cubic Ti3In (No. 221)
functional: WC
DOS within ~0.2 eV of EF: 1.050 states/eV per atom
average Fermi velocity: 2.176 10⁵ m/s

orthorhombic RuIrO4 (No. 65), (100) in-plane biaxial strain of -2.25%
functional: r2SCAN
DOS within ~0.2 eV of EF: 0.427 states/eV per atom
average in-plane stress (tensile positive): -17.55 GPa